## amorphous In-Ga-Zn oxide (In:Ga:Zn = 1:2:1), O atom (bonded to 1 In, 1 Ga and 1 Zn; 2.76 Å from the defect) at an O vacancy (charge 0; the missing O was bonded to 3 In; nearest metals In at 1.8 Å, In at 2.0 Å, In at 2.6 Å, Ga at 3.4 Å and Ga at 4.0 Å)
LAK on r2SCAN geometries results
remark: such values missed their lab check; a learned potential made the glass; includes a lasting rearrangement of the glass
nuclear quadrupole coupling constant C_Q of ¹⁷O: 5.70 MHz

## amorphous In-Ga-Zn-O (In:Ga:Zn = 3:1:1), O atom (bonded to 2 In and 1 Zn; 3.28 Å from the defect) at interstitial H (charge +1; as a hydroxyl; nearest metals Ga at 2.6 Å, In at 2.6 Å, In at 2.6 Å, In at 3.0 Å and Zn at 3.2 Å)
HSE06 on r2SCAN geometries results
remark: such values missed their lab check; a learned potential made the glass
nuclear quadrupole coupling constant C_Q of ¹⁷O: 4.72 MHz

## a-InGaZnO4 (cooling rate 270 K/ps), O atom (bonded to 2 Ga and 1 Zn at 1.84 to 1.95 Å), non-defective cell, melt-quench realization 3
r2SCAN with semicore states results
remark: such values missed their lab check; a learned potential made the glass
nuclear quadrupole coupling constant C_Q of ¹⁷O: 4.12 MHz

## amorphous In-Ga-Zn-O (In:Ga:Zn = 3:2:1), O atom (bonded to 3 In and 1 Ga; 2.70 Å from the defect) at interstitial H (charge -1; as a hydroxyl; nearest metals Ga at 2.4 Å, Zn at 2.6 Å, In at 2.7 Å, Ga at 2.8 Å and In at 2.9 Å)
r2SCAN results
remark: such values missed their lab check; a learned potential made the glass; it may ionize in a larger cell; metals trap two of the electrons, and in HSE06 such forms are almost never as stable as charge +1
nuclear quadrupole coupling constant C_Q of ¹⁷O: -1.37 MHz
ηQ: 0.60

## amorphous In-Ga oxide (In:Ga = 3:1), O atom (bonded to 2 In and 1 Ga; 3.47 Å from the defect) at an O vacancy (charge +2; the missing O was bonded to 2 In and 1 Ga; nearest metals In at 2.5 Å, In at 2.6 Å, Ga at 2.9 Å, Ga at 3.1 Å and In at 3.5 Å)
HSE06 on r2SCAN geometries results
remark: such values missed their lab check; a learned potential made the glass
nuclear quadrupole coupling constant C_Q of ¹⁷O: 5.72 MHz

## amorphous In-Ga-Zn-O (In:Ga:Zn = 10:1:1), O atom (bonded to 3 In; 3.03 Å from the defect) at an O vacancy (charge 0; the missing O was bonded to 3 In; nearest metals In at 1.9 Å, In at 2.0 Å, In at 2.3 Å, In at 3.5 Å and In at 3.8 Å)
LAK on r2SCAN geometries results
remark: such values missed their lab check; a learned potential made the glass; it may ionize in a larger cell
nuclear quadrupole coupling constant C_Q of ¹⁷O: 5.80 MHz

## amorphous In-Zn oxide (In:Zn = 1:5), O atom (bonded to 2 In and 2 Zn; 3.01 Å from the defect) at an O vacancy (charge +2; the missing O was bonded to 4 Zn; nearest metals Zn at 1.9 Å, Zn at 2.3 Å, Zn at 2.3 Å, Zn at 2.6 Å and Zn at 3.1 Å)
HSE06 on r2SCAN geometries results
remark: such values missed their lab check; a learned potential made the glass
nuclear quadrupole coupling constant C_Q of ¹⁷O: 2.36 MHz

## amorphous InZnO_x (In/Zn = 1/2), O atom (bonded to 2 In and 2 Zn; 3.84 Å from the defect) at interstitial H (charge +1; as a hydroxyl; nearest metals Zn at 2.3 Å, Zn at 2.4 Å, In at 2.4 Å, Zn at 2.4 Å and In at 2.8 Å)
LAK on r2SCAN geometries results
remark: such values missed their lab check; a learned potential made the glass
nuclear quadrupole coupling constant C_Q of ¹⁷O: 1.19 MHz

## amorphous In-Ga-Zn-O (In:Ga:Zn = 4:2:3), O atom (neighbours In at 2.10 Å (which has 5 O), In at 2.15 Å (5 O), In at 2.21 Å (5 O), In at 2.52 Å (6 O); 2.56 Å from the defect) at an O vacancy (charge 0; the missing O was bonded to 3 In; nearest metals In at 1.5 Å, In at 2.1 Å, In at 2.5 Å, Zn at 2.8 Å and Zn at 3.3 Å)
r2SCAN results
remark: such values missed their lab check; a learned potential made the glass
nuclear quadrupole coupling constant C_Q of ¹⁷O: -2.60 MHz
ηQ: 0.85

## amorphous In-Ga-Zn oxide (In:Ga:Zn = 3:1:2), O atom (of a hydroxyl; neighbours Zn at 1.94 Å (which has 4 O), Zn at 2.11 Å (4 O), In at 2.30 Å (6 O); H at 0.975 Å; 0.98 Å from the defect) at interstitial H (charge +1; as a hydroxyl; nearest metals Zn at 2.3 Å, Zn at 2.5 Å, Zn at 2.5 Å, In at 2.6 Å and In at 2.7 Å)
r2SCAN results
remark: such values missed their lab check; a learned potential made the glass
nuclear quadrupole coupling constant C_Q of ¹⁷O: -5.32 MHz
ηQ: 0.50

## amorphous In-Ga-Zn-O (In:Ga:Zn = 2:1:3), O atom (bonded to 3 In and 1 Zn at 2.00 to 2.19 Å), non-defective cell, melt-quench realization 1
HSE06 on r2SCAN geometries results
remark: such values missed their lab check; a learned potential made the glass
nuclear quadrupole coupling constant C_Q of ¹⁷O: 1.98 MHz

## amorphous InGaO_x (In/Ga = 1/1), O atom (neighbours Ga at 1.86 Å (which has 5 O), In at 2.08 Å (5 O), In at 2.13 Å (6 O), In at 2.48 Å (6 O); 2.78 Å from the defect) at an O vacancy holding two H (charge 0; as two H on metals; the missing O was bonded to 1 In and 2 Ga; nearest metals Ga at 1.8 Å, In at 2.1 Å, Ga at 2.9 Å, Ga at 3.0 Å and Ga at 3.3 Å)
r2SCAN results
remark: such values missed their lab check; a learned potential made the glass; includes a lasting rearrangement of the glass
nuclear quadrupole coupling constant C_Q of ¹⁷O: 2.98 MHz
ηQ: 0.45

## amorphous In-Ga-Zn-O (In:Ga:Zn = 1:3:6), O atom (bonded to 1 In, 1 Ga and 1 Zn; 3.07 Å from the defect) at an O vacancy holding two H (charge +2; as one H on metal and a hydroxyl; the missing O was bonded to 1 In, 1 Ga and 2 Zn; nearest metals Ga at 1.9 Å, Zn at 2.0 Å, Zn at 2.2 Å, In at 3.1 Å and Ga at 3.5 Å)
HSE06 on r2SCAN geometries results
remark: such values missed their lab check; a learned potential made the glass
nuclear quadrupole coupling constant C_Q of ¹⁷O: 4.63 MHz

## amorphous In-Ga-Zn oxide (In:Ga:Zn = 2:1:1), O atom (bonded to 3 In and 1 Zn; 2.78 Å from the defect) at an O vacancy (charge +2; the missing O was bonded to 2 In, 1 Ga and 1 Zn; nearest metals In at 2.1 Å, Zn at 2.4 Å, Ga at 2.4 Å, In at 2.7 Å and In at 3.5 Å)
LAK on r2SCAN geometries results
remark: such values missed their lab check; a learned potential made the glass; the structure isn't a minimum in HSE06; the sign means little, as η is near 1
nuclear quadrupole coupling constant C_Q of ¹⁷O: 1.76 MHz

## amorphous In-Ga-Zn-O (In:Ga:Zn = 1:4:1), O atom (neighbours Zn at 1.94 Å (which has 4 O), In at 2.04 Å (5 O), In at 2.11 Å (6 O); 2.64 Å from the defect) at interstitial H (charge -1; as H on metal; nearest metals Ga at 1.6 Å, Ga at 2.9 Å, Ga at 3.1 Å, In at 3.2 Å and In at 3.2 Å)
LAK on r2SCAN geometries results
remark: such values missed their lab check; a learned potential made the glass; usually not the lowest form at this charge; includes a lasting rearrangement of the glass
nuclear quadrupole coupling constant C_Q of ¹⁷O: 4.93 MHz
ηQ: 0.21

## amorphous form of In2O3, O atom (bonded to 4 In; 3.91 Å from the defect) at an O vacancy (charge 0; the missing O was bonded to 4 In; nearest metals In at 1.6 Å, In at 2.1 Å, In at 2.1 Å and In at 2.7 Å)
r2SCAN results
remark: such values missed their lab check; a learned potential made the glass; it may ionize in a larger cell; the sign means little, as η is near 1
nuclear quadrupole coupling constant C_Q of ¹⁷O: -1.99 MHz
ηQ: 0.92

## amorphous form of Ga2O3, O atom (bonded to 3 Ga; 2.71 Å from the defect) at an O vacancy holding two H (charge 0; as two H on metals; the missing O was bonded to 3 Ga; nearest metals Ga at 1.6 Å, Ga at 1.8 Å, Ga at 2.7 Å, Ga at 2.8 Å and Ga at 3.4 Å)
LAK on r2SCAN geometries results
remark: such values missed their lab check; a learned potential made the glass
nuclear quadrupole coupling constant C_Q of ¹⁷O: 4.76 MHz

## amorphous In-Ga-Zn-O (In:Ga:Zn = 1:1:4), O atom (bonded to 4 Zn at 1.93 to 2.02 Å), non-defective cell, melt-quench realization 1
r2SCAN results
remark: such values missed their lab check; a learned potential made the glass
nuclear quadrupole coupling constant C_Q of ¹⁷O: -2.67 MHz
ηQ: 0.87

## amorphous In-Ga-Zn-O (In:Ga:Zn = 5:1:3), O atom (bonded to 1 In, 1 Ga and 1 Zn; 3.36 Å from the defect) at an O vacancy (charge 0; the missing O was bonded to 2 In, 1 Ga and 1 Zn; nearest metals Ga at 1.8 Å, In at 2.1 Å, In at 2.1 Å, Zn at 2.5 Å and Ga at 3.5 Å)
LAK on r2SCAN geometries results
remark: such values missed their lab check; a learned potential made the glass
nuclear quadrupole coupling constant C_Q of ¹⁷O: 4.71 MHz

## amorphous In-Ga-Zn-O (In:Ga:Zn = 1:3:2), O atom (bonded to 1 In and 2 Ga; 3.38 Å from the defect) at interstitial H (charge +1; as a hydroxyl; nearest metals Zn at 2.4 Å, In at 2.5 Å, In at 2.8 Å, Ga at 2.9 Å and Zn at 2.9 Å)
HSE06 on r2SCAN geometries results
remark: such values missed their lab check; a learned potential made the glass
nuclear quadrupole coupling constant C_Q of ¹⁷O: -2.98 MHz

## amorphous In-Ga oxide (In:Ga = 1:5), O atom (bonded to 3 Ga; 1.99 Å from the defect) at interstitial H (charge +1; as a hydroxyl; nearest metals Ga at 2.4 Å, Ga at 2.6 Å, In at 2.7 Å, Ga at 2.9 Å and Ga at 3.6 Å)
LAK on r2SCAN geometries results
remark: such values missed their lab check; a learned potential made the glass
nuclear quadrupole coupling constant C_Q of ¹⁷O: -3.24 MHz

## amorphous In-Ga-Zn-O (In:Ga:Zn = 2:2:1), O atom (bonded to 2 In and 1 Ga at 1.86 to 2.19 Å), non-defective cell, melt-quench realization 8
HSE06 on r2SCAN geometries results
remark: such values missed their lab check; a learned potential made the glass; the sign means little, as η is near 1
nuclear quadrupole coupling constant C_Q of ¹⁷O: -4.30 MHz

## amorphous In-Zn oxide (In:Zn = 1:3), O atom (bonded to 1 In and 2 Zn; 2.68 Å from the defect) at an O vacancy holding two H (charge +2; as one H on metal and a hydroxyl; the missing O was bonded to 1 In and 3 Zn; nearest metals Zn at 1.9 Å, Zn at 1.9 Å, In at 2.4 Å, Zn at 2.5 Å and Zn at 3.0 Å)
r2SCAN results
remark: such values missed their lab check; a learned potential made the glass
nuclear quadrupole coupling constant C_Q of ¹⁷O: 4.45 MHz
ηQ: 0.77

## amorphous In-Ga-Zn-O (In:Ga:Zn = 1:1:2), O atom (bonded to 2 In and 1 Ga; to 2 In, 1 Ga and 1 Zn without the defect; 3.43 Å from the defect) at an O vacancy (charge +2; the missing O was bonded to 2 In and 2 Zn; nearest metals Zn at 2.1 Å, In at 2.1 Å, In at 2.5 Å, Zn at 2.7 Å and Zn at 3.3 Å)
HSE06 on r2SCAN geometries results
remark: such values missed their lab check; a learned potential made the glass
nuclear quadrupole coupling constant C_Q of ¹⁷O: 2.63 MHz

## amorphous InGaO_x (In/Ga = 1/2), O atom (bonded to 3 Ga; 3.70 Å from the defect) at an O vacancy holding two H (charge +2; as one H on metal and a hydroxyl; the missing O was bonded to 4 Ga; nearest metals Ga at 1.8 Å, Ga at 2.0 Å, Ga at 2.2 Å, Ga at 2.2 Å and Ga at 3.3 Å)
r2SCAN results
remark: such values missed their lab check; a learned potential made the glass
nuclear quadrupole coupling constant C_Q of ¹⁷O: 4.28 MHz
ηQ: 0.41

## amorphous Ga-Zn oxide (Ga:Zn = 5:1), O atom (bonded to 3 Ga; 3.12 Å from the defect) at an O vacancy holding two H (charge 0; as two H on metals; the missing O was bonded to 3 Ga; nearest metals Ga at 1.6 Å, Ga at 2.0 Å, Ga at 2.1 Å, Ga at 3.5 Å and Ga at 3.5 Å)
LAK on r2SCAN geometries results
remark: such values missed their lab check; a learned potential made the glass
nuclear quadrupole coupling constant C_Q of ¹⁷O: 4.96 MHz